Q: What does r²SCAN+rVV10 give for TcO3F [P21/c]?
A: The formation energy is -1.6 eV/atom.

Task: estimate the DFT (PBE) result for BaMnSiO4 [P63].
Answer: volume 16 Å³/atom